Computed values

crystal & system & theory & remark & result \\
\hline
amorphous phase of InGaZnO$_{4}$ (270 K/ps quench) & Ga atom (bonded to 4 O at 1.81 to 1.86 Å), defect-free, quenched sample 6 & HSE06 on r²SCAN geometries & such values missed their lab check; a learned potential made the glass & ⁷¹Ga quadrupolar coupling constant C_Q 15.9 MHz \\
a-In–Ga–Zn–O with cation ratio In:Ga:Zn = 1:3:2 & Ga atom (bonded to 4 O; 2.71 Å from the defect) at interstitial H (charge -1; as a hydroxyl; nearest metals Zn at 2.4 Å, In at 2.7 Å, Ga at 2.7 Å, Zn at 2.7 Å and In at 2.8 Å) & LAK on r²SCAN geometries & such values missed their lab check; a learned potential made the glass; metals trap two of the electrons, and in HSE06 such forms are almost never as stable as charge +1; includes a lasting rearrangement of the glass & ⁷¹Ga quadrupolar coupling constant C_Q 10.9 MHz \\
amorphous In-Ga-O with In:Ga = 1:1 & Ga atom (bonded to 4 O; 2.41 Å from the defect) at interstitial H (charge -1; as a hydroxyl; nearest metals Ga at 2.4 Å, In at 2.6 Å, Ga at 2.9 Å, Ga at 3.0 Å and Ga at 3.1 Å) & HSE06 on r²SCAN geometries & such values missed their lab check; a learned potential made the glass; metals trap two of the electrons, and in HSE06 such forms are almost never as stable as charge +1; includes a lasting rearrangement of the glass & ⁷¹Ga quadrupolar coupling constant C_Q 31.0 MHz \\
amorphous Ga-Zn oxide (Ga:Zn = 1:1) & Ga atom (bonded to 4 O at 1.83 to 1.92 Å) (the higher in coupling of 2 such), defect-free, quenched sample 2 & r²SCAN with semicore states & such values missed their lab check; a learned potential made the glass & ⁷¹Ga quadrupolar coupling constant C_Q 20.4 MHz \\
a-In–Ga–Zn–O with cation ratio In:Ga:Zn = 10:1:1 & Ga atom (bonded to 4 O; to 5 O without the defect; 2.52 Å from the defect) at an O vacancy (charge +2; the missing O was bonded to 2 In, 1 Ga and 1 Zn; nearest metals Zn at 1.9 Å, In at 2.3 Å, In at 2.5 Å, Ga at 2.5 Å and Ga at 3.6 Å) & HSE06 on r²SCAN geometries & such values missed their lab check; a learned potential made the glass & ⁷¹Ga quadrupolar coupling constant C_Q 22.4 MHz \\
amorphous In-Ga-Zn oxide (In:Ga:Zn = 2:1:1) & Ga atom (with a share of the trapped electrons; neighbours O at 1.82, 1.94 and 2.02 Å; nearest metal Zn at 2.34 Å; 2.41 Å from the defect) at interstitial H (charge -1; as a hydroxyl; nearest metals Ga at 2.4 Å, In at 2.7 Å, In at 2.7 Å, In at 2.8 Å and In at 2.8 Å) & r2SCAN meta-GGA & such values missed their lab check; a learned potential made the glass; metals trap two of the electrons, and in HSE06 such forms are almost never as stable as charge +1 & ⁷¹Ga quadrupolar coupling constant C_Q -34.7 MHz; EFG tensor asymmetry 0.46 \\
a-Ga$_{2}$O$_{3}$ & Ga atom (bonded to 5 O; 2.96 Å from the defect) at interstitial H (charge -1; as H on metal; nearest metals Ga at 1.6 Å, Ga at 2.4 Å, Ga at 2.6 Å, Ga at 2.9 Å and Ga at 2.9 Å) & r2SCAN meta-GGA & such values missed their lab check; a learned potential made the glass; the structure isn't a minimum in HSE06; usually not the lowest form at this charge & ⁷¹Ga quadrupolar coupling constant C_Q 5.7 MHz; EFG tensor asymmetry 0.87 \\
a-In–Ga–Zn–O with cation ratio In:Ga:Zn = 1:1:4 & Ga atom (bonded to 4 O; 3.95 Å from the defect) at an O vacancy holding two H (charge +2; as one H on metal and a hydroxyl; the missing O was bonded to 2 Ga and 1 Zn; nearest metals Ga at 1.8 Å, Zn at 1.9 Å, Ga at 2.0 Å, Ga at 3.2 Å and Ga at 3.4 Å) & HSE06 on r²SCAN geometries & such values missed their lab check; a learned potential made the glass & ⁷¹Ga quadrupolar coupling constant C_Q -26.8 MHz \\
a-In–Ga–Zn–O with cation ratio In:Ga:Zn = 1:4:1 & Ga atom (bonded to 4 O; 3.43 Å from the defect) at an O vacancy holding one H (charge -1; as H on metal; the missing O was bonded to 1 In and 2 Ga; nearest metals Ga at 1.7 Å, In at 1.8 Å, Ga at 2.3 Å, Ga at 3.2 Å and Ga at 3.3 Å) & HSE06 on r²SCAN geometries & such values missed their lab check; a learned potential made the glass; metals trap two of the electrons, and in HSE06 such forms are almost never as stable as charge +1 & ⁷¹Ga quadrupolar coupling constant C_Q 9.1 MHz \\
amorphous In-Ga-O with In:Ga = 1:5 & Ga atom (bonded to 4 O; to 5 O without the defect; 2.35 Å from the defect) at an O vacancy (charge 0; the missing O was bonded to 4 Ga; nearest metals Ga at 1.3 Å, Ga at 1.6 Å, Ga at 2.3 Å, Ga at 2.3 Å and Ga at 3.4 Å) & HSE06 on r²SCAN geometries & such values missed their lab check; a learned potential made the glass; the sign means little, as η is near 1 & ⁷¹Ga quadrupolar coupling constant C_Q -14.0 MHz \\
a-In–Ga–Zn–O with cation ratio In:Ga:Zn = 1:1:2 & Ga atom (bonded to 4 O at 1.81 to 1.89 Å) (the lower in coupling of 2 such), defect-free, quenched sample 1 & r2SCAN meta-GGA & such values missed their lab check; a learned potential made the glass & ⁷¹Ga quadrupolar coupling constant C_Q 14.0 MHz; EFG tensor asymmetry 0.68 \\
a-In–Ga–Zn–O with cation ratio In:Ga:Zn = 2:3:1 & Ga atom (bonded to 5 O; to 4 O without the defect; 2.64 Å from the defect) at interstitial H (charge -1; as a hydroxyl; nearest metals Ga at 2.4 Å, In at 2.6 Å, Ga at 2.6 Å, In at 3.0 Å and Zn at 3.1 Å) & HSE06 on r²SCAN geometries & such values missed their lab check; a learned potential made the glass; metals trap two of the electrons, and in HSE06 such forms are almost never as stable as charge +1 & ⁷¹Ga quadrupolar coupling constant C_Q 27.7 MHz \\
a-In–Ga–Zn–O with cation ratio In:Ga:Zn = 2:2:1 & Ga atom (bonded to 4 O at 1.79 to 1.87 Å), defect-free, quenched sample 4 & HSE06 on r²SCAN geometries & such values missed their lab check; a learned potential made the glass; the sign means little, as η is near 1 & ⁷¹Ga quadrupolar coupling constant C_Q -17.7 MHz \\
a-In–Ga–Zn–O with cation ratio In:Ga:Zn = 5:1:6 & Ga atom (bonded to 5 O at 1.84 to 2.12 Å), defect-free, quenched sample 1 & r²SCAN with semicore states & such values missed their lab check; a learned potential made the glass & ⁷¹Ga quadrupolar coupling constant C_Q -24.1 MHz \\
amorphous Ga-Zn oxide (Ga:Zn = 1:2) & Ga atom (bonded to 4 O; 2.43 Å from the defect) at interstitial H (charge +1; as a hydroxyl; nearest metals Zn at 2.3 Å, Ga at 2.4 Å, Ga at 2.8 Å, Zn at 3.0 Å and Zn at 3.1 Å) & LAK on r²SCAN geometries & such values missed their lab check; a learned potential made the glass; includes a lasting rearrangement of the glass & ⁷¹Ga quadrupolar coupling constant C_Q 25.5 MHz \\
a-In–Ga–Zn–O with cation ratio In:Ga:Zn = 1:2:1 & Ga atom (bonded to 5 O at 1.86 to 2.14 Å), defect-free, quenched sample 2 & r2SCAN meta-GGA & such values missed their lab check; a learned potential made the glass & ⁷¹Ga quadrupolar coupling constant C_Q 12.3 MHz; EFG tensor asymmetry 0.38 \\
amorphous In-Ga-O with In:Ga = 3:1 & Ga atom (bonded to 4 O; 3.84 Å from the defect) at interstitial H (charge -1; as a hydroxyl; nearest metals In at 2.5 Å, In at 2.7 Å, In at 2.7 Å, In at 2.7 Å and In at 2.8 Å) & HSE06 on r²SCAN geometries & such values missed their lab check; a learned potential made the glass; it may ionize in a larger cell; metals trap two of the electrons, and in HSE06 such forms are almost never as stable as charge +1 & ⁷¹Ga quadrupolar coupling constant C_Q 19.2 MHz \\